Zr2Hf2N3 (space group R3m), C at the N position (CN) (next to 6 Hf), 1 out of 12; MACE-MPA-0 (machine-learned potential); substitution energy E_sub 1.35 eV
ordered ZnSe0.75Te0.25 (space group P3m1); DFT (PBEsol); heat of formation -0.57 eV per atom
TiHf2C3 (space group P-3m1), Zr at the Ti position (ZrTi), 1 out of 4; r2SCAN meta-GGA; cell parameter a 3.236 angstrom; c lattice constant 7.914 angstrom; average bond length at the dopant site (6 nearest neighbors) 2.295 angstrom; per-atom volume change ΔV/V_0 2.138 %
fluorite CdF2 (space group Fm-3m); HSE06@PBE; theoretical E_gap 4.92 eV [measured: band gap 8.0 eV (approximate value)]